Compound; Symmetry; Functional; Remark; ΔHf [eV per atom]
Ag5NiSn2; Pmm2; RPBE; doubtful: it includes the strain energy of another functional's geometry; 0.1
Ca2SnGeF8; P4mm; r2SCAN+rVV10; -; -3.2
PbPd2O3; Cmmm; WC; doubtful: it includes the strain energy of another functional's geometry; -0.4
Sr2ZrSnO6; P4/mmm; r²SCAN; doubtful: it includes the strain energy of another functional's geometry; -3.1
Mo6PtAl; P-4m2; GGA-PBE; doubtful: it includes the strain energy of another functional's geometry; -0.1
YScN2; P4/mmm; optB86b-vdW; -; -2.0
cubic Laves phase CaPt2; -; GGA-PBE; -; -0.9